DFT results

r2SCAN+rVV10 gives the reaction PH2C(CH3)3(g) → PHC(CH3)3* + H* (dissociative adsorption; PHC(CH3)3 goes to the Al atom and H to the As atom) at two bonded surface atoms (bare Al and bare As) on clean AlAs(110) (1.36 nm² cell) (remark: charges from the smooth valence density) a Bader charge on the reacting As atom in the transition state of -1.52 e, a Bader charge on the reacting Al atom in the transition state of 1.99 e, a Bader charge on the reacting P atom in the transition state of 0.31 e and a Bader charge on the reacting H atom in the transition state of 0.01 e.